First-principles data

Rb2HgF4 in I4/mmm, at 2 GPa by LAK -> atomic volume 20.0 Å3/atom